Simulation summary

1. gaseous La(iPr-fmd)2, name: bis(N,N'-diisopropylformamidinato)lanthanum: ωB97M-V//ωB97X-D3(BJ) La 5d AO contribution to the ionized MO (vertical ionization) 45 %, La 6s AO contribution to the ionized MO (vertical ionization) 42 %, proportion of the orbital vacated on vertical ionisation lying outside the occupied shells of the free atoms 10 %, rms radius of the hole orbital for vertical ionization 2.2 angstrom